With ωB97M-V//ωB97X-D3(BJ), we obtain for the product complex of the gas-phase protolysis Mo(N(CH3)2)4 + CH3CH(CH3)OH → Mo(CH3CH(CH3)O)(N(CH3)2)3 + HN(CH3)2 (2S+1 = 1) (remark: not checked against measurements) a H − H(separated reactants) at 298 K of -63.8 kJ/mol.
With HSE06, we obtain for a Si dangling bond (backed by two O and one Si) with added CH3 near the interface of SiO2 on Si(001) (model 2) (0.9 Å into the amorphous SiO2 from interface 1) (remark: one site in one model; shallow levels aren't counted; a lower structure may be missing; its depth differs with its charge) an equilibrium charge state for any Fermi level position in the Si gap of 0.00 e.
Calculations on the reaction Hf(MeCp)N* → Hf(MeCp)* + N* on Hf/N-terminated HfN(100) with rev-vdW-DF2 (remark: this method puts whole depositions too far uphill) yield a reaction energy with each species adsorbed separately of 2.49 eV.
With HSE06 on r2SCAN geometries, we obtain for a Zn atom (bonded to 4 O; 3.56 Å from the defect) at interstitial H (charge +1; as a hydroxyl; nearest metals Ga at 2.4 Å, In at 2.5 Å, Ga at 2.5 Å, Ga at 2.8 Å and Ga at 3.0 Å) in amorphous mixed oxide of indium, gallium and zinc in the atomic proportions 2:3:1 (remark: such values missed their lab check; a learned potential made the glass; includes a lasting rearrangement of the glass) a ⁶⁷Zn quadrupolar coupling constant C_Q of 11.6 MHz.
With r2SCAN, we obtain for H interstitial in amorphous In-Ta-O (In:Ta = 5:1) (total charge -1, r(In–H) = 1.71 Å, r(H···O) = 2.29 Å to the nearest O) (remark: a learned potential made the glass; this method's wavenumbers just missed their lab check) an ω_max of H (harmonic) of 1867 cm⁻¹ and a Bader charge on H of -0.34 e.
With PBE0-D3(BJ)/SMD//B3LYP-D4 with no outer waters, we obtain for the aqueous conversion of [Ru(H2PO4)2(OH)(H2O)3] (octahedral, doublet, ligand bound by 2 phosphoryl O, protonated at phosphoryl O ×4) to [Ru(HPO4)(H2PO4)(H2O)3] (octahedral, doublet, ligand bound by 3 phosphoryl O, protonated at phosphoryl O ×3) (balanced by liquid water; ligand, in any protonation state: phosphate) (remark: not checked against measurements) a standard Gibbs energy change at 25 °C of 14.8 kJ/mol.
Calculations on an O vacancy near the interface of orthorhombic Hf0.5Zr0.5O2(100) on amorphous SiO2 (1.8 Å into the amorphous SiO2 from interface 1, total charge 0, reaction: Si-Si + HF → Si-F + H-Si) with r2SCAN (remark: one path at one site in one model; an end point may not be fully relaxed; may include a change elsewhere in the stack; the path dips below its end; the products have a lower arrangement; not checked against measurements) yield a final-state energy on the reaction path, measured from the unreacted neutral site and isolated HF of -0.57 eV.
Calculations on the reaction Y* + pyridine(g) → Y(py)* (py = pyridine) at a top Y atom (originally bonded to 3 O and 3 F) on fluorinated bixbyite Y2O3(111) with 3.1 F/nm² (1.94 nm^2 surface supercell) with rev-vdW-DF2//r2SCAN+rVV10 (remark: not checked against measurements; a state may be metastable) yield a reaction energy of the ligand uptake step of -0.60 eV.